Computed values

Formula  Symmetry  Case  Theory  Result
HfTiNb2N4  P2/m  +1.5% biaxial strain in the (001) plane  GGA-PBE  electronic density of states near the Fermi level (within about 0.2 eV) 0.421 states/eV per atom; E_strain 6.578 meV/atom; mean in-plane normal stress in the tension-positive convention 6.577 GPa
Fe4Co3Pt  Cmmm  +1% uniaxial strain along [010]  GGA-PBE  electronic density of states near the Fermi level (within about 0.2 eV) 0.993 states/eV per atom; spin polarisation in the vicinity of the Fermi level -69.53 %; largest local magnetic moment (spin contribution) 2.814 Bohr magnetons; E_strain 0.277 meV/atom; stress along the uniaxial loading direction (positive for tension) 0.587 GPa
bcc indium  -  -  DFT-LDA  electronic density of states near the Fermi level (within about 0.2 eV) 0.449 states/eV per atom; Fermi-surface average of v_F 15.18 10⁵ m/s
NbW  Cmmm  uniaxially strained by +0.75% along [010]  GGA-PBE  electronic density of states near the Fermi level (within about 0.2 eV) 0.661 states/eV per atom; Fermi-surface average of v_F 7.145 10⁵ m/s; E_strain 0.456 meV/atom; stress along the uniaxial loading direction (positive for tension) 1.123 GPa